DFT results

According to r²SCAN, an O atom (bonded to 2 In and 2 Ga; to 1 In and 2 Ga without the defect; 2.70 Å from the defect) at an O vacancy holding one H (charge -1; as H on metal; the missing O was bonded to 2 Ga and 1 Zn; nearest metals Zn at 1.5 Å, Ga at 1.7 Å, Ga at 2.1 Å, In at 3.3 Å and In at 3.8 Å) in low-density a-InGaZnO4 (ρ = 5.24 g/cm³) (remark: not checked against measurements; a learned potential made the glass; metals trap two of the electrons, and in HSE06 such forms are almost never as stable as charge +1; without the cell's charged background, about 0.2 eV higher per unit of positive charge; with the core hole its sign may differ) has an O 1s XPS binding energy shift (initial-state approximation) referenced to the mean of all O sites in the defect-free film of -0.28 eV and an initial-state O 1s core-level binding energy shift relative to the same atom in the defect-free structure of -0.47 eV.